The (100) surface plane of intermetallic TiV₃ (P4/nmm) (slab thickness = 7.5 Å) was studied in r2SCAN+rVV10, where its surface energy equals 2.55 J/m².
Within PET-MAD-S 1.6 (machine-learned potential), the (001) surface of CaMgAuAl (C2/m) (7.6 Å film) is found to have a surface energy of 1.00 J/m².
Within HISS, the (112̄0) surface plane of Sc₂TeSe (P6̄m2) (slab thickness = 7.7 Å) (remark: doubtful: it includes the strain energy of another functional's geometry) is found to have a surface energy of 0.77 J/m².
Within r2SCAN+SOC, the (100) surface of MgZn4S4Se (Imm2) (3.9 Å film) (remark: doubtful: it includes the strain energy of another functional's geometry) is found to have a surface energy of 0.43 J/m².